When vanadium substituting for Ti in tetragonal SrTiO3 [I4/mcm, #140] (net spin moment: 0 μB for charge +1, 1 μB for charge 0) is calculated with r²SCAN + one-dimensional multiphonon theory with HSE06 coupling (remark: the carrier changes its orbital on the way; depends on the cell's size; may include a distortion of the host itself; from an extrapolated curve; such values missed their lab check badly, and real capture can be far faster), the direct multiphonon-emission cross section for conduction-band electron capture at 300 K, q = +1 is 1.3e-14 cm².